First-principles data

1. Li$_{2}$Ni$_{3}$Al$_{2}$O$_{8}$ (space group P1, triclinic): r²SCAN+U enthalpy of formation -2.09 eV/atom
2. Rb$_{5}$TlO$_{4}$ (space group P2$_{1}$2$_{1}$2, orthorhombic): r²SCAN enthalpy of formation -1.16 eV/atom
3. NaAsSeS (space group Cc, monoclinic): r²SCAN enthalpy of formation -0.67 eV/atom
4. K$_{2}$Mn$_{2}$ReO$_{6}$ (space group C2/m, monoclinic): r²SCAN enthalpy of formation -1.87 eV/atom
5. TlMnP$_{3}$O$_{9}$ (space group Pnma, orthorhombic): r²SCAN enthalpy of formation -2.21 eV/atom
6. Fe4AsP (space group Pm): r²SCAN enthalpy of formation -0.14 eV/atom
7. FeVSb$_{2}$O$_{8}$ (space group Pmm2, orthorhombic): r²SCAN+U enthalpy of formation -1.89 eV/atom
8. Ba$_{3}$GeO (space group Pnma, orthorhombic): r²SCAN+rVV10 enthalpy of formation -1.56 eV/atom
9. ZrNi$_{12}$B$_{6}$ (space group R$\bar{3}$m, rhombohedral): PBE enthalpy of formation -0.33 eV/atom
10. MgPtPb (space group Pnma, orthorhombic): r²SCAN enthalpy of formation -0.44 eV/atom
11. IrAgPb (space group Pnma, orthorhombic): r²SCAN enthalpy of formation 0.37 eV/atom
12. K2CaZrSe4 (space group P2/c): r²SCAN+rVV10 enthalpy of formation -1.79 eV/atom
13. Ti$_{3}$N$_{4}$ (space group I4/mmm, tetragonal): r²SCAN enthalpy of formation -1.48 eV/atom
14. Fe$_{2}$ZrAl (space group Fm$\bar{3}$m, cubic): PBE enthalpy of formation -0.32 eV/atom
15. Mn$_{5}$Se$_{4}$Br$_{2}$ (space group C2, monoclinic): r²SCAN+rVV10 enthalpy of formation -0.90 eV/atom
16. KNpO$_{3}$ (space group Pm$\bar{3}$m, cubic): r²SCAN enthalpy of formation -2.97 eV/atom
17. Mn$_{4}$BiSb$_{3}$ (space group Pmm2, orthorhombic): r²SCAN enthalpy of formation -0.18 eV/atom
18. In4SbAs3 (space group Pmm2): r²SCAN enthalpy of formation -0.34 eV/atom
19. BaCaAg (space group Pnma, orthorhombic): r²SCAN enthalpy of formation -0.18 eV/atom
20. LiGa2BrCl6 (space group C2): r²SCAN+rVV10 enthalpy of formation -1.47 eV/atom
21. Sr$_{2}$Fe$_{4}$CP$_{3}$ (space group Amm2, orthorhombic): r²SCAN enthalpy of formation -0.55 eV/atom
22. CdMn$_{2}$OSe$_{2}$ (space group I$\bar{4}$m2, tetragonal): r²SCAN+rVV10 enthalpy of formation -1.12 eV/atom
23. Cs$_{2}$NaCeF$_{6}$ (space group R$\bar{3}$m, rhombohedral): r²SCAN+U enthalpy of formation -3.53 eV/atom
24. K₂TlClF₄ (space group P4/mmm, No. 123): r²SCAN enthalpy of formation -2.35 eV/atom